{"formula": "amorphous Ga-Zn oxide (Ga:Zn = 1:5)", "case": "Zn atom (bonded to 4 O at 1.91 to 2.02 Å), defect-free, quenched sample 6", "xc": "r²SCAN", "remark": "such values missed their lab check; a learned potential made the glass", "zinc-67 quadrupolar coupling C_Q [MHz]": -13.2, "EFG asymmetry parameter η": 0.56}
{"formula": "amorphous oxide of In and Zn in the atomic ratio 1:1", "case": "Zn atom (bonded to 4 O at 1.99 to 2.06 Å), quenched structure 6, no defects", "xc": "r²SCAN", "remark": "such values missed their lab check; a learned potential made the glass", "zinc-67 quadrupolar coupling C_Q [MHz]": 34.4, "EFG asymmetry parameter η": 0.21}
{"formula": "amorphous oxide of Ga and Zn in the atomic ratio 5:1", "case": "Zn atom (neighbours O at 1.87, 1.98, 2.00 and 2.47 Å; nearest metal Zn at 2.87 Å; 3.32 Å from the defect) at an O vacancy (charge +2; the missing O was bonded to 3 Ga; nearest metals Ga at 2.3 Å, Ga at 2.3 Å, Ga at 2.9 Å, Ga at 3.0 Å and Zn at 3.3 Å)", "xc": "HSE06 on r2SCAN geometries", "remark": "such values missed their lab check; a learned potential made the glass; includes a lasting rearrangement of the glass", "zinc-67 quadrupolar coupling C_Q [MHz]": 42.4, "EFG asymmetry parameter η": 0.67}
{"formula": "amorphous oxide of In and Zn in the atomic ratio 1:2", "case": "Zn atom (neighbours O at 1.94, 1.95 and 1.97 Å; H at 1.69 Å; nearest metal Zn at 2.88 Å; 1.69 Å from the defect) at an O vacancy holding one H (charge +1; as H on metal; the missing O was bonded to 2 In and 2 Zn; nearest metals Zn at 2.0 Å, In at 2.1 Å, Zn at 2.1 Å, In at 2.5 Å and Zn at 2.9 Å)", "xc": "HSE06 on r2SCAN geometries", "remark": "such values missed their lab check; a learned potential made the glass", "zinc-67 quadrupolar coupling C_Q [MHz]": -13.7, "EFG asymmetry parameter η": 0.14}
{"formula": "amorphous In-Ga-Zn oxide (In:Ga:Zn = 2:1:3)", "case": "Zn atom (bonded to 4 O at 1.98 to 2.09 Å), defect-free, quenched sample 7", "xc": "r²SCAN", "remark": "such values missed their lab check; a learned potential made the glass", "zinc-67 quadrupolar coupling C_Q [MHz]": -17.6, "EFG asymmetry parameter η": 0.74}
{"formula": "amorphous oxide of Ga and Zn in the atomic ratio 1:2", "case": "Zn atom (bonded to 4 O; 3.61 Å from the defect) (the higher in coupling of 2 such) at an O vacancy holding two H (charge 0; as two H on metals; the missing O was bonded to 2 Ga and 1 Zn; nearest metals Zn at 1.7 Å, Ga at 2.3 Å, Ga at 2.3 Å, Zn at 3.4 Å and Ga at 3.4 Å)", "xc": "LAK on r2SCAN geometries", "remark": "such values missed their lab check; a learned potential made the glass", "zinc-67 quadrupolar coupling C_Q [MHz]": 27.4}
{"formula": "amorphous In-Ga-Zn oxide (In:Ga:Zn = 1:3:2)", "case": "Zn atom (bonded to 3 O; to 4 O without the defect; 1.77 Å from the defect) at an O vacancy (charge 0; the missing O was bonded to 1 In and 2 Zn; nearest metals Zn at 1.8 Å, In at 1.8 Å, Zn at 1.8 Å, In at 3.4 Å and In at 3.4 Å)", "xc": "r²SCAN", "remark": "such values missed their lab check; a learned potential made the glass", "zinc-67 quadrupolar coupling C_Q [MHz]": -15.2, "EFG asymmetry parameter η": 0.46}
{"formula": "InGaZnO₄ quenched into the amorphous state at 3 K ps⁻¹", "case": "Zn atom (bonded to 5 O; 3.79 Å from the defect) at an O vacancy (charge +2; the missing O was bonded to 2 In, 1 Ga and 1 Zn; nearest metals Zn at 2.3 Å, Ga at 2.3 Å, In at 2.4 Å, In at 2.4 Å and Zn at 3.7 Å)", "xc": "HSE06 on r2SCAN geometries", "remark": "such values missed their lab check; a learned potential made the glass", "zinc-67 quadrupolar coupling C_Q [MHz]": -35.8}
{"formula": "a-In–Ga–Zn–O with cation ratio In:Ga:Zn = 3:1:2", "case": "Zn atom (bonded to 4 O; 3.58 Å from the defect) at an O vacancy holding one H (charge -1; as H on metal; the missing O was bonded to 1 In, 1 Ga and 2 Zn; nearest metals Ga at 2.0 Å, Zn at 2.1 Å, Zn at 2.1 Å, In at 2.5 Å and Ga at 3.3 Å)", "xc": "r²SCAN", "remark": "such values missed their lab check; a learned potential made the glass; it may ionize in a larger cell; metals trap two of the electrons, and in HSE06 such forms are almost never as stable as charge +1", "zinc-67 quadrupolar coupling C_Q [MHz]": -20.6, "EFG asymmetry parameter η": 0.36}
{"formula": "amorphous oxide of In and Zn in the atomic ratio 1:3", "case": "Zn atom (bonded to 4 O; 3.91 Å from the defect) at interstitial H (charge +1; as a hydroxyl; nearest metals Zn at 2.3 Å, Zn at 2.4 Å, In at 2.7 Å, Zn at 2.9 Å and Zn at 3.2 Å)", "xc": "LAK on r2SCAN geometries", "remark": "such values missed their lab check; a learned potential made the glass; includes a lasting rearrangement of the glass", "zinc-67 quadrupolar coupling C_Q [MHz]": 17.3}
{"formula": "amorphous oxide of Ga and Zn in the atomic ratio 1:1", "case": "Zn atom (bonded to 6 O; 3.73 Å from the defect) at an O vacancy holding one H (charge -1; as H on metal; the missing O was bonded to 2 Ga and 2 Zn; nearest metals Ga at 1.1 Å, Ga at 1.7 Å, Zn at 2.3 Å, Zn at 2.4 Å and Zn at 3.5 Å)", "xc": "LAK on r2SCAN geometries", "remark": "such values missed their lab check; a learned potential made the glass; metals trap two of the electrons", "zinc-67 quadrupolar coupling C_Q [MHz]": 18.9}
{"formula": "amorphous oxide of In and Zn in the atomic ratio 2:1", "case": "Zn atom (bonded to 4 O at 1.93 to 2.08 Å), quenched structure 5, no defects", "xc": "HSE06 on r2SCAN geometries", "remark": "such values missed their lab check; a learned potential made the glass", "zinc-67 quadrupolar coupling C_Q [MHz]": 20.6}
{"formula": "a-In–Ga–Zn–O with cation ratio In:Ga:Zn = 2:1:2", "case": "Zn atom (bonded to 4 O; 3.94 Å from the defect) at an O vacancy holding one H (charge -1; as H on metal; the missing O was bonded to 1 In, 1 Ga and 1 Zn; nearest metals Ga at 1.5 Å, Zn at 1.9 Å, In at 2.0 Å, Zn at 3.4 Å and Zn at 3.7 Å)", "xc": "r²SCAN", "remark": "such values missed their lab check; a learned potential made the glass; it may ionize in a larger cell; metals trap two of the electrons, and in HSE06 such forms are almost never as stable as charge +1", "zinc-67 quadrupolar coupling C_Q [MHz]": -24.1, "EFG asymmetry parameter η": 0.35}
{"formula": "amorphous oxide of In and Zn in the atomic ratio 1:5", "case": "Zn atom (bonded to 4 O; to 5 O without the defect; 3.19 Å from the defect) at interstitial H (charge -1; as a hydroxyl; nearest metals Zn at 2.4 Å, Zn at 2.4 Å, Zn at 2.5 Å, Zn at 2.6 Å and Zn at 2.6 Å)", "xc": "LAK on r2SCAN geometries", "remark": "such values missed their lab check; a learned potential made the glass; it may ionize in a larger cell; metals trap two of the electrons, and in HSE06 such forms are almost never as stable as charge +1; includes a lasting rearrangement of the glass", "zinc-67 quadrupolar coupling C_Q [MHz]": -18.0}
{"formula": "a-In–Ga–Zn–O with cation ratio In:Ga:Zn = 3:2:1", "case": "Zn atom (bonded to 4 O; 4.00 Å from the defect) at an O vacancy holding one H (charge +1; as H on metal; the missing O was bonded to 2 In, 1 Ga and 1 Zn; nearest metals Ga at 1.8 Å, Zn at 2.1 Å, In at 2.2 Å, In at 2.5 Å and In at 3.4 Å)", "xc": "r²SCAN", "remark": "such values missed their lab check; a learned potential made the glass", "zinc-67 quadrupolar coupling C_Q [MHz]": 21.8, "EFG asymmetry parameter η": 0.17}
{"formula": "amorphous In-Ga-Zn oxide (In:Ga:Zn = 1:3:6)", "case": "Zn atom (bonded to 4 O at 1.92 to 2.11 Å) (the higher in coupling of 2 such), defect-free, quenched sample 7", "xc": "r²SCAN", "remark": "such values missed their lab check; a learned potential made the glass", "zinc-67 quadrupolar coupling C_Q [MHz]": 28.7, "EFG asymmetry parameter η": 0.53}
{"formula": "a-In–Ga–Zn–O with cation ratio In:Ga:Zn = 5:1:6", "case": "Zn atom (bonded to 4 O; 3.90 Å from the defect) at an O vacancy holding one H (charge -1; as H on metal; the missing O was bonded to 4 Zn; nearest metals Zn at 1.8 Å, Zn at 1.9 Å, Zn at 2.1 Å, Zn at 2.1 Å and Ga at 3.5 Å)", "xc": "HSE06 on r2SCAN geometries", "remark": "such values missed their lab check; a learned potential made the glass; it may ionize in a larger cell; metals trap two of the electrons, and in HSE06 such forms are almost never as stable as charge +1", "zinc-67 quadrupolar coupling C_Q [MHz]": 26.6}